Calculated properties

Formula, System, Method, Remark, Quadrupole coupling C_Q of ⁷¹Ga [MHz]
a-InGaZnO4, "Ga atom (bonded to 4 O; to 5 O without the defect; 3.55 Å from the defect) at an O vacancy holding one H (charge -1; as H on metal; the missing O was bonded to 2 Ga and 1 Zn; nearest metals Zn at 1.6 Å, Ga at 1.8 Å, Ga at 1.9 Å, Zn at 3.2 Å and In at 3.3 Å)", HSE06 on r2SCAN geometries, "such values missed their lab check; a learned potential made the glass; it may ionize in a larger cell; metals trap two of the electrons, and in HSE06 such forms are almost never as stable as charge +1", 25.1